First-principles data

Q: What does r2SCAN+rVV10 give for W(CO)6 adsorbed on the clean Ru(0001) surface (molecular adsorption, coverage 0.99 nm⁻²) (remark: at best metastable, as a reacted form is lower in r2SCAN+rVV10)?
A: The length of the shortest adsorbate-to-surface W-Ru bond is 2.71 Å, the length of the shortest adsorbate-to-surface C-Ru bond is 1.99 Å, the length of the shortest adsorbate-to-surface O-Ru bond is 2.17 Å, the largest adsorption-induced change in W-C bond length is 0.350 Å and the largest adsorption-induced change in C-O bond length is 0.112 Å.

Task: estimate the rev-vdW-DF2 result for WF6 adsorbate on a clean RuAl(110) substrate (molecular adsorption, coverage 1.00 nm⁻²) (remark: partly dissociated, with a bond stretched by over 18%; at best metastable, as a reacted form is lower in r2SCAN+rVV10).
Answer: length of the shortest adsorbate-to-surface W-Ru bond 2.37 Å